DFT results

crystal; space group; case; functional; result; measured
HgPBr; No. 8; -0.75% biaxial strain in the (001) plane; DFT (LDA); mean atomic volume 25.2 Å^3/atom; -
RuCo₂Al; No. 225; -; DFT (LDA); mean atomic volume 11.6 Å^3/atom; -
rock-salt NaI; -; +1% biaxial strain in the (111) plane, other dimensions held; PBE0; computed lowest direct band-gap energy E_dir 5.360 eV; unstrained NaI (Fm-3m): band gap 5.9 eV (300 K, Tl-activated scintillator)
γ-CuI; No. 216; -; revTPSS; computed lowest direct band-gap energy E_dir 1.350 eV; band gap 3.1 eV (approximate value)